Formula, Symmetry, Case, Method, Remark, Result
the reaction Al(CH3)3* → Al(CH3)2* + CH3* on Al/Cu-terminated η2-CuAl(001) (axes b < c < a), -, -, rev-vdW-DF2, -, "length of the breaking Al-C bond in the transition state 2.78 Å; transition-state imaginary-mode wavenumber with immobile slab atoms, sign dropped 43 cm⁻¹; transition-state net Bader charge of the adsorbate -0.35 e; change in forward activation energy on including zero-point energy -0.01 eV"
an interstitial O2 molecule in amorphous In-Ga oxide (In:Ga = 3:1), -, mean over sites beside voids, DFT-HSE06, "a learned potential made the glass; not checked against measurements, and a related check on crystals missed", (0/2-) CTL below the CBM 0.40 eV; (0/-) CTL below the CBM 0.58 eV; (-/2-) CTL below the CBM 0.23 eV
splitting of adsorbed RuH₂(PF₃)₄ into adsorbed RuH(PF₃)₄ and one hydrogen adatom on Al-terminated RuAl(100) with aluminum predeposited at an areal density of 14.9 atoms/nm², -, surface cell area 1.61 nm², harmonic transition-state theory on r2SCAN+rVV10//rev-vdW-DF2, "the same calculation in rev-vdW-DF2 missed its lab check on clean surfaces' barriers; the layer is metastable; may be too fast, as any rise to the separated fragments isn't counted", log10(kf/s⁻¹) at 200 °C 12.2; log10(kf/s⁻¹) at 300 °C 12.4; log10(kf/s⁻¹) at 400 °C 12.6; log10 of the reactive uptake coefficient per gas-surface collision at T = 300 °C -0.3
the aqueous cleavage of the Si-O bond of Si(OSiH3)2F-OSiH3 (a cluster model of SiO2) by acid hydrolysis with H3O⁺, -, "3 further explicit waters, etchant at 1 mol/L, associative path", ωB97M-V/SMD//B3LYP-D4, "this method missed its lab check; probably too high, as the hydronium must stay beside the bond", "G(first intermediate, adduct) − G(separated reactants) at 25 °C 73.4 kJ mol⁻¹; G_rel of the 2nd TS (2 H transfers, T = 25 °C, zero at isolated reactants) 91.4 kJ mol⁻¹; relative Gibbs energy of the adduct INT2 (25 °C, separated reactants as zero) 81.5 kJ mol⁻¹; Gibbs free energy of the third intermediate (adduct) relative to the separated reactants at 25 °C 82.3 kJ mol⁻¹"
Ge(111):H (1 H per top Ge), -, "etch step (*Ge)SiH3 + HF(g) → *GeH + SiH3F(g) (HF breaking the last Si-Ge back bond), 1.25 nm² surface cell", HSE06-D3(BJ)//r2SCAN+rVV10 with a ωB97M-V cluster correction, not checked against measurements, ΔE_ads prior to reaction (< 0 when bound) -0.15 eV; ΣE(isolated products) − ΣE(isolated reactants) -0.81 eV; E(adsorbed products) − E(separated reactants) -0.97 eV; desorption energy of the gas-phase product 0.16 eV
gaseous AsCl2, -, name: arsenic dichloride, binary-encounter-Bethe (BEB) theory on G0W0 levels//ωB97X-D3(BJ), not checked against measurements, total electron-impact ionization cross section at 70 eV 10.8 Å²; total electron-impact ionization cross section at 100 eV 10.2 Å²; total electron-impact ionization cross section at 200 eV 7.63 Å²; total electron-impact ionization cross section at 500 eV 4.28 Å²; total electron-impact ionization cross section at 1000 eV 2.54 Å²
clean NiAl(110) surface with an adsorbed In_3 cluster, -, "most stable cluster geometry obtained, surface reaction not included", r2SCAN+rVV10, this method missed its lab check, Eb/n relative to isolated adatoms (positive = attractive) 0.12 eV; detachment energy of one atom to an isolated adatom 0.24 eV; energy released per atom on forming the adsorbed cluster from free gas-phase atoms (positive if exothermic) 2.97 eV
surface reaction HCOOH* → HCO* + OH* on Ru(10-15) precovered with 1.8 PhEt/nm², -, "1.69 nm² cell, PhEt: ethylbenzene", rev-vdW-DF2, not checked against measurements; an adsorbed state may be short-lived, ΔE of reaction with adsorbates at infinite separation -0.75 eV
low-density amorphous structure of InGaZnO₄ at 5.24 grams per cubic centimetre, -, "O atom (bonded to 2 In and 1 Ga; 3.97 Å from the defect) at an O vacancy holding two H (charge 0; as two H on metals; the missing O was bonded to 1 In, 1 Ga and 1 Zn; nearest metals Ga at 1.7 Å, Zn at 2.0 Å, In at 2.6 Å, Zn at 3.0 Å and In at 3.6 Å)", LAK on r2SCAN geometries, such values missed their lab check; a learned potential made the glass; includes a lasting rearrangement of the glass, oxygen-17 quadrupolar coupling C_Q 5.51 MHz
zinc blende Zn0.67Mg0.33O with Se on 8.33% of the anion sites, -, "stress-free, one quasi-random Zn32Mg16O44Se4 cell", r2SCAN+rVV10, not checked against measurements, total energy relative to the wurtzite structure 26.4 meV per formula unit
"hydroxylated anatase TiO2(001), with 4.7 terminal OH per nm²", -, "recoil ejection of O from the surface, kick along the outward normal to the O atom, which has 2 O-Ti bonds to the surface and lies 1.62 Å below the highest atom, 1.28 nm² cell at 0 K", DFT-r2SCAN, -, mean oxygen-titanium bond length to the surface before the kick 1.81 Å; pre-recoil Bader charge QB of the O that receives the kick -1.05 e; pre-recoil average Bader net charge of the titanium atoms bonded to it 2.23 e
intermediate of the gas-phase ligand exchange NiH(tmeda)Cl + BH3 → NiH2(tmeda) + BH2Cl, -, "triplet, with both the old and the new bonds; tmeda: tetramethylethylenediamine", ωB97X-D3(BJ), -, boron–chlorine distance for the bond that the reaction forms 1.98 Å; Mayer bond order of the new B–Cl bond made by the reaction 0.72
"SiMe3Cl adsorbed on GaN(0001), with H on three in four of the top Ga atoms", -, "coverage 0.95 per nm², reacted: split into SiC3H9 (on H) and Cl (on Ga), 1 Si-Cl bond opened", r2SCAN+rVV10, not checked against measurements; the slab has an unscreened polarization field; other products may be lower, "reactive chemisorption energy, gas-phase reference (negative = exothermic) -1.26 eV"
a-GaZnO (Ga:Zn = 5:1), -, "O atom (neighbours Ga at 1.87 Å (which has 5 O), Ga at 1.95 Å (6 O), Ga at 1.98 Å (5 O), Ga at 2.34 Å (4 O); 3.74 Å from the defect) at an O vacancy (charge 0; the missing O was bonded to 3 Ga; nearest metals Ga at 1.5 Å, Ga at 1.6 Å, Ga at 2.2 Å, Ga at 3.1 Å and Zn at 3.5 Å)", r2SCAN with half a core hole, such values missed their lab check; a learned potential made the glass, O K-edge absorption onset shift relative to the same atom without the defect -0.58 eV; shift in the center of gravity of the O K-edge absorption relative to the same atom without the defect -0.33 eV
a-GaZnO (Ga:Zn = 1:2), -, "O atom (neighbours Ga at 1.83 Å (which has 5 O), Zn at 1.92 Å (4 O), Zn at 1.93 Å (3 O); 2.93 Å from the defect) at an O vacancy (charge 0; the missing O was bonded to 1 Ga and 3 Zn; nearest metals Zn at 1.4 Å, Zn at 1.8 Å, Zn at 1.8 Å, Ga at 3.2 Å and Zn at 3.2 Å)", LAK with a full core hole on r2SCAN geometries, such values missed their lab check; a learned potential made the glass; includes a lasting rearrangement of the glass, O K-edge absorption onset shift relative to the same atom without the defect 0.41 eV; shift in the center of gravity of the O K-edge absorption relative to the same atom without the defect 0.03 eV
baddeleyite-type HfO₂, -, "pair made of hafnium-site scandium and hafnium-site silicon, ground-state structure at each charge state q", DFT-r2SCAN, the supercell may bias an open shell's anisotropy; not checked against measurements, "lowest principal value of the elastic dipole tensor for q = -2, EF = E_VBM (positive = expansive) -1.2 eV; second-largest principal value of the elastic dipole tensor Pij at q = -2 with the Fermi level at the valence band edge (positive sign for expansion) 5.3 eV; largest eigenvalue of the defect force-dipole tensor at charge -2, with the Fermi level at the valence band edge (positive when the defect expands the lattice) 12.8 eV"
initially adsorbate-free Cu(111) slab with H added at an areal density of 4.6 nm⁻², -, "recoil ejection of Cu from the surface, 0 K, 0.66 nm² cell, Cu kicked outward along the normal, 9 Cu-Cu and 2 Cu-H bonds to the surface, 0.91 Å below the topmost atom", RPBE on r2SCAN geometries, the same calculation in r2SCAN missed its lab check on differences between elements' cohesive energies, frozen-geometry removal energy E_rem of neutral Cu 3.78 eV
GaAs, -, "gallium-site beryllium, charge state -1", DFT-r2SCAN, -, ⟨q_Bader⟩ over 4 As atoms at 2.3 Å from the defect centre -0.91 e; ⟨q_Bader⟩ over 8 Ga atoms at 3.9 Å from the defect centre 0.66 e; ⟨q_Bader⟩ over 3 Ga atoms at 4.0 Å from the defect centre 0.66 e
Ta₄N₅, I4/m, "carbon interstitial migration, the diffusing carbon pushes a host nitrogen atom off its site and takes its place along the way", DFT-r2SCAN, not checked against measurements, Em along [001] (no ZPE) 3.08 eV; ZPE-corrected diffusion barrier along [001] 3.03 eV
"one In atom on free-standing pristine monolayer 1H-MoS2, at 6% biaxial tension", -, where it lands, r2SCAN+rVV10, the spin state depends on the k-mesh, In magnetic moment (Hirshfeld) 0.00 μB; total spin moment M_tot 1 μB
clean VN(100) surface, -, "recoil ejection of V from the surface, single trajectory, V bonded to 5 N atoms of the slab and 0.33 Å lower than the highest atom, given 8.125 eV of kinetic energy along the outward normal, 0.67 nm² supercell, T = 0 K", r2SCAN molecular dynamics, -, restoring force on V at 110.62 fs 0.58 eV/Å; restoring force on V at 141.49 fs 0.42 eV/Å
"hydrogen interstitial defect in a-In-Si-O, In/Si = 14/1", -, -, DFT-r2SCAN, a learned potential made the glass; not checked against measurements; in r2SCAN it would probably ionise first at some sites, "standard deviation among sites of the lowest barrier to a single H jump between cations, q = -1 0.30 eV"
AlOF in the amorphous phase, -, "ligand transfer F* + AlCl2(CH3) → Cl* + AlFCl(CH3), which hands Cl to a top Al atom (originally bonded to 4 F and 2 O), 1.39 nm² surface cell", ωB97M-V//r2SCAN+rVV10, r2SCAN+rVV10 missed its lab check on barriers; a lower path may exist; a more strongly bound state lies off this path; one site of one small amorphous model; the barrier may be largely the molecule's release from another site; the starting site has a lower form, "Ea,overall (largest rise from any state to a later one, incl. desorption) 1.74 eV"
gas-phase dissociation SbCl3(PMe3) → SbCl2(PMe3) + Cl, -, -, ωB97M-V//ωB97X-D3(BJ), not checked against measurements, bond dissociation energy (BDE) at 0 K 3.28 eV